{"formula": "polar orthorhombic (Pca21) HfO2 with V on 12.5% of the cation sites and N on 6.25% of the anion sites", "case": "stress-free, one quasi-random Hf28V4O60N4 cell", "xc": "HSE", "remark": "not checked against measurements", "average ion-clamped dielectric constant ε∞": 4.65}
{"formula": "ZrO2:(Y,Cl) in the polar Pca2₁ phase, 6.25% cation-site Y and 3.12% anion-site Cl", "case": "stress-free, one quasi-random Zr30Y2O62Cl2 cell", "xc": "r2SCAN+rVV10", "remark": "not checked against measurements", "average ion-clamped dielectric constant ε∞": 5.05}
{"formula": "tetragonal P42/nmc Hf0.75Zr0.25O2 with Ti substituting 3.12% of the cations", "case": "stress-free, one quasi-random Hf23Zr8TiO64 cell", "xc": "GGA-PBEsol", "remark": "not checked against measurements", "average ion-clamped dielectric constant ε∞": 5.33}
{"formula": "HfO2 in the monoclinic P21/c phase, Sc substituting on 6.25% of cation sites and H on 3.12% of anion sites", "case": "stress-free, one quasi-random Hf30Sc2O62H2 cell", "xc": "HSE", "remark": "not checked against measurements", "average ion-clamped dielectric constant ε∞": 4.27}
{"formula": "polar orthorhombic (Pca21) Hf0.5Zr0.5O2 with Y on 6.25% of the cation sites and P on 6.25% of the cation sites", "case": "stress-free, one quasi-random Hf14Zr14Y2P2O64 cell", "xc": "r²SCAN", "remark": "not checked against measurements", "average ion-clamped dielectric constant ε∞": 4.66}
{"formula": "P42/nmc tetragonal Hf0.25Zr0.75O2, La on 6.25% of cation sites, compensating O vacancies on 1.56% of O sites", "case": "stress-free, one quasi-random Zr23Hf7La2O63 cell", "xc": "GGA-PBEsol", "remark": "not checked against measurements", "average ion-clamped dielectric constant ε∞": 5.42}
{"formula": "P42/nmc tetragonal HfO2, Ho on 6.25% of cation sites, compensating O vacancies on 1.56% of O sites", "case": "stress-free, one quasi-random Hf30Ho2O63 cell", "xc": "r²SCAN", "remark": "not checked against measurements; the tetragonal cell is distorted, and is tetragonal only on average; the atoms moved further after the cell was relaxed, which leaves some stress", "average ion-clamped dielectric constant ε∞": 4.67}
{"formula": "Hf0.25Zr0.75O2 with the monoclinic P21/c structure, Mg acceptors on 3.12% of the cation sublattice, O-site vacancies (1.56%) providing charge compensation", "case": "stress-free, one quasi-random Zr24Hf7MgO63 cell", "xc": "LDA", "remark": "not checked against measurements", "average ion-clamped dielectric constant ε∞": 5.14}
{"formula": "P42/nmc tetragonal Hf0.5Zr0.5O2, K on 6.25% of cation sites, compensating O vacancies on 4.69% of O sites", "case": "stress-free, one quasi-random Hf15Zr15K2O61 cell", "xc": "r²SCAN", "remark": "not checked against measurements; the tetragonal cell is distorted, and is tetragonal only on average", "average ion-clamped dielectric constant ε∞": 4.71}
{"formula": "tetragonal P42/nmc Hf0.25Zr0.75O2 with Ti substituting 3.12% of the cations", "case": "stress-free, one quasi-random Zr24Hf7TiO64 cell", "xc": "LDA", "remark": "not checked against measurements", "average ion-clamped dielectric constant ε∞": 5.55}
{"formula": "tetragonal (P42/nmc) HfO2 co-doped with 3.12 at.% Ca and 3.12 at.% W (cation basis)", "case": "stress-free, one quasi-random Hf30CaWO64 cell", "xc": "GGA-PBEsol", "remark": "not checked against measurements; the tetragonal cell is distorted, and is tetragonal only on average", "average ion-clamped dielectric constant ε∞": 5.20}
{"formula": "monoclinic (P21/c) ZrO2 with Al on 12.5% of the cation sites and compensating vacancies on 3.12% of the O sites, with the dopants clustered on neighbouring sites", "case": "stress-free, Zr28Al4O62 cell", "xc": "LDA", "remark": "not checked against measurements", "average ion-clamped dielectric constant ε∞": 5.04}
{"formula": "HfO2:(Gd,F) in the polar Pca2₁ phase, 12.5% cation-site Gd and 6.25% anion-site F", "case": "stress-free, one quasi-random Hf28Gd4O60F4 cell", "xc": "GGA-PBEsol", "remark": "not checked against measurements", "average ion-clamped dielectric constant ε∞": 4.92}